Simulation summary

Q: What does r2SCAN on HSE06 geometries give for the B_Mg–N_O center in periclase (magnesia) (charge +1, spin 1/2, about Cs symmetry) (remark: this charge is never the stable one)?
A: The summed spin population Σρ(B) is -0.01 electrons, the summed spin population Σρ(Mg) is 0.03 electrons, the summed spin population Σρ(N) is 0.71 electrons and the summed spin population Σρ(O) is 0.28 electrons.

Task: estimate the HSE06 result for the Mg_B–H_i center in cubic boron nitride (BN) (#216) (charge -1, spin 1/2, about C3v symmetry) (remark: this charge is never the stable one).
Answer: summed spin population Σρ(B) 0.10 electrons, summed spin population Σρ(H) 0.51 electrons, summed spin population Σρ(Mg) 0.01 electrons and summed spin population Σρ(N) 0.37 electrons